Crystal, Symmetry, Method, Spectral width of the indefinite-permittivity range [eV], Average interband ε₂ between 800 and 2500 nm
La2TiPt3Ga4, P-4m2, DFT-r2SCAN, 0.00, 36
Sr3In8Ga3, No. 71, DFT-r2SCAN, 0.00, 51
AuSn2, No. 58, DFT-r2SCAN, 0.00, 31
CaRuSn, No. 129, DFT-r2SCAN, 0.00, 23
HfAgB, No. 164, DFT-r2SCAN, 0.00, 57
Pd5PtSn2, No. 55, DFT-r2SCAN, 0.00, 47
YCuGe, P63/mmc, DFT-r2SCAN, 0.20, 26
FeCo2Ni, No. 67, DFT-r2SCAN, 0.00, 31
Sr2AgIn5, Cmcm, DFT-r2SCAN, 0.00, 41
La3PSe2, No. 15, r2SCAN+rVV10, 0.00, 2.5
SrLaPt2Zn2, No. 164, DFT-r2SCAN, 0.00, 27
Ca2Ni2Ga, C2/c, DFT-r2SCAN, 0.00, 40
NiRh4ZnIn2, P4/mmm, DFT-r2SCAN, 0.00, 35
SrAu2InAl, No. 129, DFT-r2SCAN, 0.00, 42
YCuIn, Pmma, DFT-r2SCAN, 0.00, 40
CaLa2Si6, P6/mmm, DFT-r2SCAN, 0.00, 42